First-principles data

When GaBiGe2Te6 (R3, No. 146) (temperature: 600, bands: hse06, carriers: holes, doping: 19) is calculated with strained cells' levels (r2SCAN, without spin-orbit coupling), the hole deformation potential Ξh is 1.8 eV.